We ran r2SCAN on an O atom (bonded to 2 In, 1 Ga and 1 Zn; 3.94 Å from the defect) at an O vacancy holding one H (charge -1; as H on metal; the missing O was bonded to 2 In and 1 Zn; nearest metals In at 2.0 Å, In at 2.1 Å, Zn at 2.7 Å, Zn at 3.5 Å and In at 3.6 Å) in amorphous InGaZnO4 of low density (5.53 g/cm³) (remark: such values missed their lab check; a learned potential made the glass; it may ionize in a larger cell; metals trap two of the electrons, and in HSE06 such forms are almost never as stable as charge +1; the sign means little, as η is near 1) and found that its quadrupole coupling C_Q of ¹⁷O is 2.69 MHz and its field-gradient asymmetry η is 0.91.